{"compound": "Mg3O5V2", "space_group": "C2/m", "method": "r²SCANh", "volume [Å³/atom]": 9.5}
{"compound": "Ge6SiTa10", "space_group": "P-31m", "system": "helium interstitial (He_i)", "method": "DFT (r2SCAN)", "ΔM_tot of the cell on adding one He atom [μ_B]": 0.00}